* InY₂NaS₄ (space group #166): TASK theoretical excess of the least direct gap over the band gap in TASK 0.71 eV
* AlC₆As (space group #186): TASK theoretical excess of the least direct gap over the band gap in TASK 0.00 eV
* ZnBe₅As₂Se₃ (space group #119): TASK theoretical excess of the least direct gap over the band gap in TASK 0.52 eV